First-principles data

| Formula | Case | Theory | Length of the new Cu-N bond in the product [Å] |
|---|---|---|---|
| β-Si3N4(0001) with 6.0 NH2 and 6.0 NH per nm² | reaction N-H* + Cu(hfac)2 → N-Cu(hfac)* + Hhfac (first ligand exchange), 1.50 nm² cell | r2SCAN+rVV10 | 1.79 |